Calculated properties

r2SCAN on HSE06 geometries gives a manganese-on-silicon substitution (MnSi) in 3C-SiC (F-43m, #216) (3C polytype, charge -1, spin 2, about Cs symmetry, nucleus: Si with 4 C at 1.86 to 1.90 Å, 3.07 Å from the atom with the most spin, mean of 4 alike, the higher in isotropic coupling's size of 2 such) a local spin population from Voronoi analysis of 0.018 electrons.
DD-PBE0 on HSE06 geometries gives Hf on La's site next to Zr on La's site in hexagonal La2O3 (P-3m1) (charge +1, spin 1/2, about Cs symmetry, nucleus: La with 7 O at 2.36 to 2.79 Å, 6.49 Å from the atom with the most spin, mean of 2 alike) (remark: this charge is never the stable one) a local spin population from Voronoi analysis of 0.003 electrons.